When the (10-10) surface of Pb2CdSe2Te [P-3m1] (11.1 Å film) is calculated with HSE06, the ⟨dNN⟩ is 2.850 Å, the distance between the top and bottom atomic planes of the slab is 9.638 Å and the shortest interatomic distance is 2.662 Å. We ran HISS on UN₂ [Fm3̄m] and found that its calculated widest gap in the density of states around EF is 1.825 eV and its calculated electronic gap between occupied and empty levels is 1.825 eV.